Simulation summary

| Formula | Space group | System | Theory | Remark | Result |
|---|---|---|---|---|---|
| TaNb3Fe4Co4Ga4 | P-43m | - | PBEsol+DMFT | - | calculated bandgap 0.00 eV |
| RhRuCaC₂ | I4̄m2 | (100) facet, 11.1 Å film | rev-vdW-DF2 | - | electron work function 4.95 eV |
| Al₄GaIn₂As₇ | R3m | neutral interstitial Ga (Gaᵢ), 42-atom cell, from the pure elements | r2SCAN | doubtful | defect formation energy 3.15 eV |
| Cs2LaAgI6 | - | (10-10) film, about 7 Å thick, with Cl for the outermost I | SG4 | - | electron affinity 1.99 eV |
| Al₃AuY₄ | P4/mmm | - | PET-MAD-S 1.6 (machine-learned potential) | - | elastic modulus C44 50.83 GPa; Poisson's ratio ν_H in the Hill approximation 0.276; longitudinal acoustic velocity (polycrystalline average) 4.448 km s⁻¹; speed of sound (shear waves, polycrystal) 2.474 km s⁻¹; elastic Debye temperature θ_D 287.1 K |
| Ni₅PdFe₆ | Cmmm | (010) facet, 10.6 Å film | PBEsol | - | average nearest-neighbor distance ⟨d_NN⟩ 2.442 Å; vertical distance between the film's topmost and bottommost nuclei 8.838 Å; shortest interatomic distance d_min 2.390 Å |
| ScNbSi | P4/nmm | (100) surface, 3.8 Å film | r2SCAN | - | average nearest-neighbor distance ⟨d_NN⟩ 2.618 Å; vertical distance between the film's topmost and bottommost nuclei 1.848 Å; shortest interatomic distance d_min 2.611 Å |
| Co₄TaZr | F4̄3m | - | r2SCAN | doubtful | atomic volume 13.4 Å³ per atom |
| Nb₅Ba₂O₉ | P4/mmm | Rb-on-Ba substitution (RbBa), 1 in 4 | PET-MAD-S 1.6 (machine-learned potential) | - | energy of substitution 1.87 eV |
| MgAl2O4 | Cmcm | - | GW (G₀W₀@r2SCAN) | - | calculated max. energy gap near E_F 8.242 eV; calculated HOMO-LUMO energy gap ΔE_HL 8.242 eV |
| ScRbTe₂ | P6₃/mmc | - | PBEsol | - | formation enthalpy -1.24 eV atom⁻¹ |
| AlTaCu₁₀Ag₂Rh₂ | Fmm2 | - | HSE06 | - | DOS near E_F (about ±0.4 eV) 0.409 states/eV per atom |
| NbCrN | P4/nmm | B substituting for N, 1 in 8 | optB88-vdW | doubtful: it includes the strain energy of another functional's geometry | energy of substitution 2.32 eV |
| TaS2 | R-3m | Pb substituting for Ta, 1 in 8 | r2SCAN+rVV10 | - | energy of substitution 4.05 eV |
| Y₆SiAs₂Se₃ | C2/m | neutral Se monovacancy (VSe) (site 2 of 2), 36-atom cell | r2SCAN | - | DOS near E_F (about ±0.4 eV) 0.297 states/eV per atom |
| YSc8 | I4/mmm | (110) surface, 20.7 Å film | r2SCAN | - | DOS near E_F (about ±0.2 eV) 2.146 states/eV per atom |
| La₆GeTe₅ | C2/m | - | r2SCAN | - | shortest interatomic distance d_min 3.053 Å |
| In5Al3As8 | R3m | Sn substituting for Al (site 1 of 3), 1 in 9 | HSE06 | doubtful | net spin magnetic moment per cell 0.500 μB; largest local spin magnetic moment μ_spin 0.085 μB |
| SrB₂MnO₆ | R3̄ | neutral Mn-on-Sr antisite defect (MnSr), 40-atom cell | HISS | - | calculated max. energy gap near E_F 3.584 eV; calculated HOMO-LUMO energy gap ΔE_HL 3.584 eV; net spin magnetic moment per cell 17 μB; largest local spin magnetic moment μ_spin 4.665 μB |
| Ge₄SSe₃ | - | sheet | HSEsol | - | ionization potential (IP) 4.61 eV |
| Zn₆Fe | Fm3̄m | Co-on-Fe substitution (CoFe), 1 in 4 | r2SCAN | doubtful: it includes the strain energy of another functional's geometry | energy of substitution -0.42 eV |
| Ti3VO8 | Immm | - | GAM | doubtful: it includes the strain energy of another functional's geometry | formation enthalpy -2.37 eV atom⁻¹ |
| Pt₉MnSc₂ | P4/mmm | neutral O interstitial defect (Oᵢ), 24-atom cell | PBEsol+DMFT | - | largest persistent d-electron local moment in the paramagnet 3.905 μB; max. instantaneous d moment 4.003 μB |
| TiP₂S₆ | R3 | sheet, 1 layer | EV93 | - | hole effective mass m_h* harmonically averaged over directions 1.113 m0 |